Calculated properties

SnCl2, sheet, on the lattice of PbCl2
functional: DFT-PBE
calculated band gap Eg: 2.31 eV